Simulation summary

GGA-PBE gives Y₂ScAlO₆ in P4/mmm, no. 123 a formation energy of -3.11 eV atom⁻¹.
LDA gives magnesium tin nitride in P3m1, no. 156 a formation energy of -0.52 eV atom⁻¹.
WC predicts that Li2SrNb2O7 in I4/mmm (remark: doubtful: it includes the strain energy of another functional's geometry) has a formation energy of -2.75 eV atom⁻¹.
PET-OMat-S (machine-learned potential) predicts that Y₄Se₃ in R3̄m, no. 166 has a formation energy of -1.52 eV atom⁻¹.
GGA-PBEsol predicts that NbTi₃Si₂Ge₂ in Pmm2, no. 25 has a formation energy of -0.49 eV atom⁻¹.
revPBE predicts that Cr6BSnSi in P-6 has a formation energy of 0.04 eV atom⁻¹.
SCAN predicts that ordered Sn₀.₃₇₅Ge₀.₃₇₅Si₀.₂₅ in P3m1, no. 156 (remark: doubtful: it includes the strain energy of another functional's geometry) has a formation energy of 0.12 eV atom⁻¹.
GGA-PBE gives TiCrMn in Amm2 a formation energy of -0.18 eV atom⁻¹.
PET-OMat-S (machine-learned potential) predicts that Mg5Al in P2/m has a formation energy of 0.02 eV atom⁻¹.
MACE-MPA-0 (machine-learned potential) gives Co₄PtGe in P6̄m2, no. 187 a formation energy of 0.03 eV atom⁻¹.
PET-OMat-S (machine-learned potential) gives PtPdSi₂ in P2₁/m, no. 11 a formation energy of -0.61 eV atom⁻¹.
PBE+U predicts that SrMn₄CrO₇ in Cmc2₁, no. 36 has a formation energy of -2.12 eV atom⁻¹.